Compound; Space group; Functional; Edd (lowest exciton, BSE) [eV]
CaVO2; R-3m; the spin-polarised Bethe-Salpeter equation (on G0W0's levels from HSE06); 1.47
Ni3Na4Sb2O10; C2/m; the spin-polarised Bethe-Salpeter equation (on G0W0's levels from HSE06); 0.84
YCrB2O6; R-3; the spin-polarised Bethe-Salpeter equation (on G0W0's levels from HSE06); 1.95
MgNi4O8; R-3m; the spin-polarised Bethe-Salpeter equation (on G0W0's levels from HSE06); 1.35
MnCaNaO4; Cmcm; the spin-polarised Bethe-Salpeter equation (on G0W0's levels from HSE06); 1.24
Mn3Na2O7; P-1; the spin-polarised Bethe-Salpeter equation (on G0W0's levels from HSE06); 2.25